- wurtzite GaN in P63mc, Be on Ga's site next to interstitial F, charge -1, spin 1/2, about Cs symmetry: hybrid DFT (HSE06) net spin on all the Be atoms 0.00 electrons, net spin on all the F atoms 0.10 electrons, net spin on all the Ga atoms 0.00 electrons, net spin on all the N atoms 0.90 electrons